Simulation summary

[DFT-PBEsol] B2NP in No. 122: B0 = 243 GPa